Task: estimate the HSE06+SOC result for a Ge₀.₃₁₂₅Si₀.₆₈₇₅/Ge₀.₈₄₃₇₅Si₀.₁₅₆₂₅ heterostructure, pseudomorphic on Si(110).
Answer: electron barrier from the first layer into the second 0.0723 eV, hole barrier from the first layer into the second -0.558 eV, calculated first layer's gap 0.848 eV and calculated second layer's gap 0.362 eV

Q: What does HSE06+SOC give for a Ga₀.₆₈₇₅In₀.₃₁₂₅As/Al₀.₈₁₂₅Ga₀.₁₈₇₅As₀.₈₁₂₅P₀.₁₈₇₅ heterostructure, pseudomorphic on GaAs(001)?
A: The electron barrier from the first layer into the second is 0.421 eV, the hole barrier from the first layer into the second is 0.647 eV, the calculated first layer's gap is 0.878 eV and the calculated second layer's gap is 1.95 eV.

Task: estimate the HSE06+SOC result for a Ga₀.₉₃₇₅In₀.₀₆₂₅As/In₀.₃₇₅Al₀.₅Ga₀.₁₂₅As heterostructure, pseudomorphic on In₀.₂₅Al₀.₇₅As(001).
Answer: electron barrier from the first layer into the second 0.283 eV, hole barrier from the first layer into the second 0.298 eV, calculated first layer's gap 0.945 eV and calculated second layer's gap 1.53 eV

Q: What does HSE06+SOC give for AlAs0.375Sb0.625/In0.625Al0.375As on GaAs0.4375Sb0.5625(110)?
A: The electron barrier from the first layer into the second is -0.506 eV, the hole barrier from the first layer into the second is 0.302 eV, the calculated first layer's gap is 1.35 eV and the calculated second layer's gap is 1.15 eV.